1. SiH3(NMe2) adsorbed on dried amorphous SiO2, with strained, exposed Si and 1.4 free OH per nm², coverage 0.69 per nm², reacted: split into SiC2H8N (on O) and H (on Si), 1 Si-H bond opened: RPBE-D3//r²SCAN+rVV10 (remark: the same calculation in r2SCAN+rVV10 missed its lab check; one small patch, and a learned potential made the glass; the surface is metastable, as it has a lower form; other products may be lower) reactive chemisorption energy, gas-phase reference (negative = exothermic) -2.94 eV
2. acetylacetone (enol) adsorbed on bare Si(100), with buckled dimers (p(2×2)), coverage 0.85 per nm², reacted: split into C5H7O (on Si) and OH (on Si), 1 C-O bond opened: r²SCAN+rVV10 (remark: this method missed its lab check; other products may be lower) reactive chemisorption energy, gas-phase reference (negative = exothermic) -3.58 eV